Simulation summary

* NiAs-type aluminium phosphide in No. 194, Si_P, sublattice concentration 1/24: optB86b-vdW (remark: doubtful: it includes the strain energy of another functional's geometry) substitution energy E_sub 1.85 eV